Na2ZnSiO4 in Pna21
functional: r²SCAN
centre of the most intense infrared absorption band: 893 cm^-1
absolute infrared intensity of the most intense band: 709 km/mol
total infrared intensity: 3809 km/mol
ω_LO,max: 997 cm^-1

Cu2InGaS4 in I-42m
functional: r²SCAN
centre of the most intense infrared absorption band: 241 cm^-1
absolute infrared intensity of the most intense band: 533 km/mol
total infrared intensity: 1905 km/mol
ω_LO,max: 364 cm^-1